Compound; Space group; System; Method; Remark; Result
hexagonal tungsten carbide (WC); #187; unsupported (0001) film with a thickness of 0.71 nm, made, 5 atomic planes, W termination on each side, ordered N adsorption on the top surface at 6.8 atoms nm⁻², [11-20] transport at 300 K; PBEsol + non-self-consistent spin-orbit coupling on rescaled r2SCAN geometries; not checked against measurements; "ballistic conductance divided by width (Gb/W) 5.91 G₀/nm; ballistic electrical conductance divided by cross-section area 0.648 ×10¹⁵ S/m²; ballistic conductance per unit area relative to bulk 2.17; σ/σ_bulk (same constant τ) 1.96; fraction of the adsorbate-free film's ballistic conductance along the same lattice direction 0.968"
trigonal Pd2Al3; #164; unsupported (10-10) film with a thickness of 0.8 nm, made, 7 atomic layers thick, Al-terminated top and bottom, current in the [0001] direction at 300 K; PBEsol + non-self-consistent spin-orbit coupling on rescaled r2SCAN geometries; not checked against measurements; "ballistic conductance divided by width (Gb/W) 3.15 G₀/nm; ballistic electrical conductance divided by cross-section area 0.305 ×10¹⁵ S/m²; ballistic conductance per unit area relative to bulk 0.678; σ/σ_bulk (same constant τ) 0.533"
cubic rhodium metal (Rh); #225; unsupported (110) film with a thickness of 2.96 nm, made, 22-monolayer film, J ∥ [001], 300 K; r2SCAN; "not checked against measurements; magnetic here, unlike the bulk, perhaps spuriously; functionals differ widely on its moments"; "ballistic conductance divided by width (Gb/W) 58.8 G₀/nm; ballistic electrical conductance divided by cross-section area 1.54 ×10¹⁵ S/m²; ballistic conductance per unit area relative to bulk 0.648; σ/σ_bulk (same constant τ) 0.468; G↑/(G↑ + G↓) in the ballistic limit (↑ = majority spin) 61 %"
tetragonal ditantalum silicide (Ta2Si); #140; unsupported (101) film with a thickness of 1.76 nm, made, atomic layers: 27, termination: Ta on Si (both faces), unrelaxed first interlayer spacing: 0.34 Å, temperature: 300 K, current direction: [010]; RPBE on rescaled r2SCAN geometries; not checked against measurements; "Sharvin conductance per width GSh/W at a Fermi-level offset of -0.2 eV 4.91 G₀/nm; Sharvin conductance per width GSh/W at a Fermi-level offset of -0.1 eV 4.67 G₀/nm; Sharvin conductance per width GSh/W at a Fermi-level offset of +0.1 eV 4.29 G₀/nm; Sharvin conductance per width GSh/W at a Fermi-level offset of +0.2 eV 4.84 G₀/nm"
Pt; Fm-3m; free-standing 1.13 nm thick (111) film, 5 atomic layers, with 7.5 F atoms/nm² adsorbed in an ordered layer on the top face, 300 K, current along [10-1]; RPBE on rescaled PBEsol geometries; not checked against measurements; "Sharvin conductance per width GSh/W at a Fermi-level offset of -0.2 eV 21.8 G₀/nm; Sharvin conductance per width GSh/W at a Fermi-level offset of -0.1 eV 22.1 G₀/nm; Sharvin conductance per width GSh/W at a Fermi-level offset of +0.1 eV 16.6 G₀/nm; Sharvin conductance per width GSh/W at a Fermi-level offset of +0.2 eV 14.2 G₀/nm"
Au; Fm-3m; free-standing 0.71 nm thick (111) film, 3 atomic layers, with 6.8 F atoms/nm² adsorbed in an ordered layer on the top face, 300 K, current along [10-1]; r2SCAN; not checked against measurements; "Sharvin conductance per width GSh/W at a Fermi-level offset of -0.2 eV 5.32 G₀/nm; Sharvin conductance per width GSh/W at a Fermi-level offset of -0.1 eV 5.45 G₀/nm; Sharvin conductance per width GSh/W at a Fermi-level offset of +0.1 eV 5.61 G₀/nm; Sharvin conductance per width GSh/W at a Fermi-level offset of +0.2 eV 5.68 G₀/nm"
hexagonal tantalum disilicide (TaSi2); #180; unsupported (10-11) film with a thickness of 0.78 nm, made, atomic layers: 20, termination: Si on both faces, as-cut spacing to next Si layer: 0.67 Å, temperature: 300 K, transport direction: [1-210]; PBEsol + non-self-consistent spin-orbit coupling on rescaled r2SCAN geometries; not checked against measurements; "ballistic conductance divided by width (Gb/W) 1.73 G₀/nm; ballistic electrical conductance divided by cross-section area 0.173 ×10¹⁵ S/m²; ballistic conductance per unit area relative to bulk 0.465; σ/σ_bulk (same constant τ) 0.181"
cubic silver (Ag); #225; unsupported (111) film with a thickness of 0.71 nm, made, 3 atomic layers thick, top surface covered by an ordered fluorine overlayer at 6.9 atoms nm⁻², T = 300 K, current ∥ [1-21]; RPBE on rescaled r2SCAN geometries; not checked against measurements; "ballistic conductance divided by width (Gb/W) 6.26 G₀/nm; ballistic electrical conductance divided by cross-section area 0.665 ×10¹⁵ S/m²; ballistic conductance per unit area relative to bulk 0.802; σ/σ_bulk (same constant τ) 0.640; fraction of the adsorbate-free film's ballistic conductance along the same lattice direction 0.766"